Calculated properties

Sn$_2$Li$_5$ (R$\bar{3}$m, rhombohedral), (0001) face, 6.6 Å film | r2SCAN meta-GGA | DOS within ~0.2 eV of E$_F$: 0.400 states/eV per atom
tetragonal WSi$_2$, (001) face, 15.7 Å film | DFT-LDA | DOS within ~0.2 eV of E$_F$: 0.402 states/eV per atom
B2 AgSc (Pm$\bar{3}$m, cubic), (110) face, 9.7 Å film | DFT (PBE) | DOS within ~0.2 eV of E$_F$: 1.097 states/eV per atom
MoPt2-type Ni$_2$V, (100) face, 5.0 Å film | DFT (PBEsol) | DOS within ~0.2 eV of E$_F$: 1.562 states/eV per atom